DFT results

At the TASK level, an N vacancy near the interface of SiO2 on Si3N4 (model 2) (0.4 Å into the amorphous SiO2 from interface 2, at a site bonded to 3 Si) (remark: one site in one model; a metastable level in HSE06; includes a wider rearrangement of the stack; the defect moves or rebonds away from this site; the same calculation in HSE06 missed its lab check) shows a (+1/0) charge transition level above the VBM of amorphous Si3N4 of 2.49 eV.